Formula & System & Method & Remark & Ta 4f7/2 binding energy (referenced to the Fermi level, calibrated to one measured line) [eV] \\
\hline
bare NiSi(010), in the setting Pnma, whose b is the shortest axis & Ta atom (in Cl3Ta; bonded to 3 Cl, and to Si and 2 Ni of the surface) of reacted TaCl5 (split into Cl3Ta (on Ni and Si) and 2 × Cl (on Si)), coverage 0.89 per nm² & r2SCAN ΔSCF on r2SCAN+rVV10 geometries & its lab check passed, but had no case like this; the thin slab distorts; the surface is metastable, as it has a lower form; its calibration, in a metal, may not carry over; other products may be lower; less sure for a transition metal in a compound & 24.38 \\